Formula & Space group & Theory & Average DOS within approximately ±0.4 eV of the Fermi level [states/eV per atom] \\
\hline
InCuSe$_{2}$ & C2/m & DFT (r2SCAN) & 0.314 \\